Calculated properties

MnCu2Zn (P4/mmm); HSE06 hybrid DFT; calculated band gap E<sub>g</sub> 0.00 eV